1. Al3Nb2Pt (10-10) (space group P63/mmc, #194): r²SCAN surface energy σ 2.09 J/m^2
2. rock-salt ScS (space group Fm-3m): r²SCAN+rVV10 crystallographic density D_x 3.65 g cm⁻³, energy of cohesion 5.80 eV per atom, DOS at E_F 0.503 per eV per atom; vs experiment: density 3.66 g/cm³ (x-ray)
3. Na4O4Ti (space group P-1, #2): r²SCAN total magnetic moment per atom 0.00 μB/atom
4. AgIn2AsSe2 (space group I-4m2): r²SCAN+rVV10 volume per atom 27.8 Å^3/atom
5. AlCuGeSe4 (space group I-4, #82): r²SCAN crystallographic density D_x 4.86 g cm⁻³, decomposition energy (negative if stable) -5 meV atom⁻¹, energy of cohesion 3.64 eV per atom; vs experiment: AlCuGeSe4 (tetragonal): density 4.75 g/cm³
6. rock-salt PbSe (space group Fm-3m), interstitial H: the study of a defect (r²SCAN+rVV10, against HSE06's band edges) E_f(defect) at E_F = (E_V + E_C)/2 for the most favorable chemical potentials 1.71 eV
7. thortveitite-type Ge2O7Sc2: r²SCAN crystal elongation from the Wulff construction 1.111, flatness of the equilibrium crystal habit 1.35, percentage of total facet area from the dominant form in the equilibrium morphology 42 %, weighted surface energy γ̄ (Wulff shape) 1.11 J/m^2, nanoparticle formation energy (size 5 nm) -2.645 eV per atom, particle sphericity from the Wulff construction 0.90
8. Co2GeIn (space group Fm-3m, #225): r²SCAN minimum anti-site pair energy -0.76 eV